## gas-phase dissociative ionization e⁻ + BMe(OH2) → BMe⁺ + H2O + 2 e⁻
ωB97M-V//ωB97X-D3(BJ) results
remark: not checked against measurements
0 K thermochemical limit for the reaction: 8.97 eV

## one nickel atom on an unsupported 1T-phase HfSe2 monolayer with one selenium vacancy on the upper side, adsorption minimum, atom coming from beneath the sheet
r²SCAN+rVV10 results
Bader charge on the Ni atom: -0.33 e
local magnetic moment on the Ni atom from Hirshfeld partitioning: 0.00 μ_B
total spin moment of the cell: 0 μ_B
shortest Ni–Se interatomic distance: 2.31 Å
shortest Ni–Hf interatomic distance: 2.60 Å

## bis(1-dimethylamino-2-propoxo)copper adsorbed on hydroxylated α-Al2O3(0001), with 15.3 bridging OH per nm², adsorbed without dissociation, 0.73/nm²
r²SCAN+rVV10 results
total Bader charge summed over the adsorbate atoms, net of nuclear charge: 0.03 e
shift in the local vacuum level above the surface upon adsorption: -0.50 eV
absolute Hirshfeld spin moment of the adsorbate: 0.93 μ_B

## CHCHCHCHCH* + O* → CHCHCCHCH* + OH* on Ni(111)
optB88-vdW//rev-vdW-DF2 results
remark: the same calculation in rev-vdW-DF2 missed its lab check
E_act vs. separately adsorbed reactants: 1.20 eV

## TS3 for Zr–O cleavage by H3PO4 in the ZrO2 cluster model Zr(OH)3-OZr(OH)3 in aqueous solution, 3 further explicit waters, etchant at 1 mol/L, a path on which the metal first binds the new group; at this point: 2 H transfers
ωB97M-V/SMD//B3LYP-D4 results
Zr-O Wiberg bond order (bond to the leaving group): 0.70
IAO atomic charge at the Zr centre: 1.73 e
net atomic charge of the leaving O from IAO population analysis: -0.84 e

## a-HfO2 slab with 6.7 surface OH per nm², (cyclopentadienyl)tris(dimethylamido)hafnium adsorbed on a full inhibitor layer of pivalic acid (bound by tBuCOOH + OH* → C5H9O2* + H2O; 3.3 per nm²), less one molecule per cell,, lateral cell area 1.19 nm², under 10 Pa of gas
transition-state theory on HSE06-D3(BJ)//r²SCAN+rVV10 results
remark: not checked against measurements; one patch of a glass that a learned potential made; with estimated vibrations
common logarithm of the fraction of sites occupied by the intact molecule at equilibrium at 250 °C, disregarding reactions: -4.9

## TaC in Fm-3m, randomly placed O atoms on C sites, 12.0 per 100 lattice sites, or 24% of the C sites
r²SCAN on PBEsol geometries results
approximate relative contribution of tantalum to the PDOS at EF: 88 %
approximate relative contribution of carbon to the PDOS at EF: 8 %
approximate relative contribution of oxygen to the PDOS at EF: 4 %

## a-InGaZnO (In:Ga:Zn = 2:3:1), O atom (neighbours In at 2.12 Å (which has 5 O), In at 2.22 Å (5 O), In at 2.24 Å (6 O), In at 2.36 Å (4 O); 3.19 Å from the defect) at an O vacancy (charge +1; the missing O was bonded to 1 In and 2 Ga; nearest metals Ga at 1.8 Å, In at 1.9 Å, Ga at 2.8 Å, Ga at 3.2 Å and Ga at 3.6 Å)
HSE06 on r²SCAN geometries results
remark: a learned potential made the glass; this form is never the stable one in HSE06
s-orbital spin population in the atom's PAW sphere: 0.005 electrons
atomic p spin population (PAW sphere): 0.057 electrons

## the aqueous cleavage of the Ge-Si bond of GeH(SiH3)F-SiH3 (a cluster model of SiGe) by F⁻, 3 further explicit waters, etchant at 1 mol/L, associative path
LC-ωPBE-D3(BJ)/SMD//B3LYP-D4 results
remark: this method missed its lab check
Gibbs energy change ΔG for forming the prereaction complex from the separated reactants at 25 °C: 26.7 kJ mol⁻¹
activation free energy from the separated reactants to the first transition state (Ge–F bond formation) at 25 °C: 33.0 kJ mol⁻¹
Gibbs energy change from the separated reactants to the first intermediate (adduct) at 25 °C: 17.7 kJ mol⁻¹
Gibbs energy of the 2nd intermediate with respect to the infinitely separated reactants at 25 °C (bond ruptured, new group attached to the centre): 160.3 kJ mol⁻¹
Gibbs free energy of TS3 (H transfer) relative to the separated reactants at 25 °C: 158.8 kJ mol⁻¹
free energy of the product complex with respect to the isolated reactants at 25 °C: 10.4 kJ mol⁻¹

## gaseous AlMe2(GeH3)⁺, doublet, cation of: (germyl)dimethylaluminium
ωB97X-D3(BJ) results
ZPE: 2.549 eV

## gas-phase dissociative ionization e⁻ + Hmmp → CH3OCHC(CH3)2OH + H⁺ + 2 e⁻, parent molecule: 1-methoxy-2-methyl-2-propanol
r²SCAN-D4//ωB97X-D3(BJ) results
0 K thermochemical limit for the reaction: 17.45 eV

## the reaction HF* → F* + H* on Al-terminated Al3Ti(110)
r²SCAN+rVV10//rev-vdW-DF2 results
remark: the same calculation in rev-vdW-DF2 missed its lab check
intrinsic activation energy of the surface step, from the adsorbed reactant: 0.13 eV
transition-state energy referenced to the vapour-phase reactant: -0.14 eV

## MoO2F2* + B* → MoO2F* + BF* on Mo(110)
harmonic transition-state theory on RPBE//rev-vdW-DF2 results
remark: the barrier may be too low, as DFT didn't follow the whole path; a lower minimum lies just before the saddle
200 °C forward rate constant per site at unit coverages, log10(k/s⁻¹): 7.8
300 °C forward rate constant per site at unit coverages, log10(k/s⁻¹): 8.7
400 °C forward rate constant per site at unit coverages, log10(k/s⁻¹): 9.3

## β-phase Si3N4(0001) with mixed surface termination, 6.0 NH2 plus 6.0 NH per nm², etch step (*N)2(*NH)Si(NH2) + HI(g) → (*N)2(*NH)SiI + NH3(g) (HI replacing NH2), surface area of 1.50 nm² per cell
rev-vdW-DF2//r²SCAN+rVV10 results
remark: not checked against measurements
ΔE (separated reactants → separated products): -0.29 eV
reaction energy to the adsorbed products, referenced to the separated reactants, excluding desorption: -0.54 eV
energy change on desorption of the gaseous product: 0.26 eV

## the gas-phase dissociative ionization e⁻ + ReO2Cl3 → ReO2Cl2⁺ + Cl + 2 e⁻
B2GP-PLYP-D3(BJ)//ωB97X-D3(BJ) results
remark: not checked against measurements
0 K thermochemical limit for the reaction: 10.73 eV

## Sb in place of one Ru atom 3.0 Å below the Ru(10-10) surface
rev-vdW-DF2 results
Sb z-coordinate relative to the top atoms of the clean slab (positive towards vacuum): -3.01 Å
Sb displacement from the ideal lattice site: 0.01 Å
nearest-neighbor Sb–Ru distance: 2.71 Å
Sb Bader charge: 0.53 e
maximum displacement of the host atoms: 0.11 Å

## a-SiO2 with 4.1 surface OH sites per nm², band of the Si-O stretch of OH bonded to Si (mixed with the motion of the slab's own bonds; the lower in wavenumber of 2 such; one mode per cell) at the reacting site before the step O-H* + SiPh(OMe)3 → O-SiPh(OMe)2* + MeOH, in-plane cell area of 1.5 nm²
DFT (PBEsol) results
remark: one small patch, and a learned potential made the glass
average length of the bonds undergoing the stretching vibration: 1.646 Å

## gaseous tetrahydrofuran (THF), O atom (bonded to 2 C), free molecule
r²SCAN+rVV10 results
interatomic distance between bonded O and C atoms: 1.43 Å

## low-density amorphous structure of InGaZnO4 at 5.53 grams per cubic centimetre, O atom (bonded to 1 In, 2 Ga and 1 Zn; 3.66 Å from the defect) at an O vacancy (charge +2; the missing O was bonded to 2 In and 1 Ga; nearest metals In at 2.5 Å, Ga at 3.0 Å, In at 3.0 Å, Zn at 3.1 Å and In at 3.3 Å)
LAK on r²SCAN geometries results
remark: such values missed their lab check; a learned potential made the glass
C_Q(¹⁷O): -3.47 MHz

## gas-phase ligand-exchange reaction MoOF4 + AlH3 → MoH(O)F3 + AlH2F
ωB97M-V//ωB97X-D3(BJ) results
remark: not checked against measurements
molar reaction enthalpy ΔrH at T = 298 K: -80.0 kJ mol⁻¹
ΔG_rxn (100 °C, 1 bar): -90.9 kJ mol⁻¹
ΔG_rxn (200 °C, 1 bar): -93.8 kJ mol⁻¹
ΔG_rxn (300 °C, 1 bar): -96.7 kJ mol⁻¹
ΔG_rxn (400 °C, 1 bar): -99.6 kJ mol⁻¹

## gas-phase reaction SnMe2(NH2)2 → SnMe(NH2)2 + Me
a collision-limit estimate on ωB97M-V//PBE0-D3(BJ) results
remark: not checked against measurements
upper-limit estimate of log10(k∞ / s⁻¹) at T = 200 °C: -12.2
upper-limit estimate of log10(k∞ / s⁻¹) at T = 300 °C: -6.8
upper-limit estimate of log10(k∞ / s⁻¹) at T = 400 °C: -3.0

## the gas-phase reaction Sc(C5Me5)3 → Sc(C5Me5)2 + C5Me5
a collision-limit estimate on PBE0-D3(BJ) results
remark: not checked against measurements
upper-limit estimate of log10(k∞ / s⁻¹) at T = 200 °C: 10.9

## H-loss channel forming InH⁻ in DEA to gaseous InH2
CCSD(T)//ωB97X-D3(BJ) results
remark: not checked against measurements
0 K thermochemical limit for the reaction: 1.07 eV

## zinc-blende SiGe in F-43m, interstitial vanadium (V, which isn't a vacancy), an ordered alloy, in its lowest form at each charge
DD-r²SCAN results
remark: the spin is unsure; not checked against measurements
charge-state transition level (+1/0) referenced to the VBM: 0.86 eV
d(ET − EV)/dp, +1/0 level: -35 meV/GPa
rate of change with pressure of EC − ET for the (+1/0) level: 18 meV/GPa